DFT results

[DFT (PBEsol)] CdZn4S5 (space group R3m): lowest optical phonon at the zone centre (negative if imaginary) = 39.16 cm⁻¹
[r2SCAN meta-GGA] intermetallic Ag₃CuIn₈ (space group C222): lattice constant a = 5.534 Å, lattice constant b = 9.684 Å, lattice constant c = 9.710 Å, density = 8.333 g/cm³, mean distance to the nearest neighbour = 2.855 Å
[PET-MAD-S 1.6 (machine-learned potential)] Si₅C₃ (space group P-43m): lowest optical phonon at the zone centre (negative if imaginary) = 275.1 cm⁻¹
[r2SCAN meta-GGA] half-Heusler ErNiSb, -2.25% biaxial strain in (001), no Poisson relaxation: net moment = 1.0 μB per atom
[DFT (PBE)] intermetallic RhCo₃ (space group Cmmm): net moment = 1.5 μB per atom
[HSEsol] ordered SnS₀.₅Se₁.₅, freestanding sheet: electron affinity = 5.2 eV
[DFT-LDA] L12 Ni3Ge (space group Pm-3m): density of states within about 0.2 eV of the Fermi level = 0.562 states/eV per atom, mean Fermi velocity = 1.490 10⁵ m/s, shear modulus (Hill average) = 104.9 GPa, Young's modulus (Hill average) = 275.4 GPa, elastic constant C11 = 351.3 GPa, elastic constant C12 = 191.1 GPa [observed: C11 = 263 GPa (L12), C12 = 143 GPa (L12)]
[DFT (PBE)] KAu3S2 (space group C2/m): volume = 28 Å³ per atom